Computed values

| Crystal | Space group | System | Functional | Remark | Result |
|---|---|---|---|---|---|
| Al6Pd5 | C2/m | - | hybrid DFT (HSE06) | - | average DOS within approximately ±0.4 eV of the Fermi level 0.258 states/eV per atom |
| Ga6SSe2Te3 | Cm | V_{Se}^{0} defect (site 2 of 2), 36-site supercell, all Δμ = 0 relative to the elemental phases | r²SCAN+D3(BJ) | - | E_f 3.41 eV |
| Ba3Pd4Zn4 | I-43m | (100) slab, 7.9 Å thick film | optB88-vdW | - | average DOS within approximately ±0.2 eV of the Fermi level 0.479 states/eV per atom |
| Ca3Mg4Sc | P4/mmm | (110) slab, 5.3 Å thick film | r²SCAN+D3(BJ) | - | surface energy σ 0.79 J/m^2 |
| BiInSe3 | Pnma | (001) slab, 13.5 Å thick film | HSE03+SOC | - | calculated minimum direct energy gap 1.545 eV |
| Pb6S2Te3Se | C2 | - | BEEF-vdW | doubtful | hole conductivity effective mass (directional harmonic mean) 0.137 m₀ |
| Au5Ca6Pd | Cmmm | (010) slab, 7.5 Å thick film | HISS | - | calculated band-gap energy 0.00 eV |
| HIOPb | C2/m | freestanding sheet, 3-layer stack | HISS | - | calculated minimum direct energy gap 3.217 eV |
| As4AuLa2Pd3 | P-4m2 | O_{i}^{0} defect, 30-site supercell, all Δμ = 0 relative to the elemental phases | DFT-PBEsol | - | E_f -1.77 eV |
| As3Fe4PSe4 | P1 | - | DFT (r2SCAN) | - | hole conductivity effective mass (directional harmonic mean) 1.696 m₀; FePSe–FeAsSe mixing energy (P21/c endmembers as reference) 7.902 meV per atom |
| MoSe6TaW | Cm | - | r²SCAN+D3(BJ) | - | mean interlayer spacing ⟨d⟩ 6.397 angstrom |
| GeO8TiZr2 | C2/m | V_{O}^{0} defect (next to 1 Ge and 2 Zr), 36-site supercell, all Δμ = 0 relative to the elemental phases | r²SCAN+rVV10 | - | E_f 4.67 eV |
| Au5Sb2Sn2 | C2/m | V_{Sn}^{0} defect, supercell size: 27 atoms | DFT-PBEsol | - | average DOS within approximately ±0.4 eV of the Fermi level 0.381 states/eV per atom |
| 1T-titanium(IV) telluride | P-3m1 | Zr_{Ti} defect, 1 of 9 replaced | HSE06+D3(BJ) | - | average DOS within approximately ±0.4 eV of the Fermi level 0.309 states/eV per atom |
| NaCl-type gallium monotelluride | - | Br_{Te} defect, 1 of 27 replaced | DFT (LDA) | doubtful: it includes the strain energy of another functional's geometry | ΔE_sub -0.70 eV |
| HfS4Se2Zr2 | P-3m1 | Se_{S}^{0} defect (next to 3 Zr), 36-site supercell, all Δμ = 0 relative to the elemental phases | rev-vdW-DF2 | doubtful: it includes the strain energy of another functional's geometry | E_f 0.62 eV |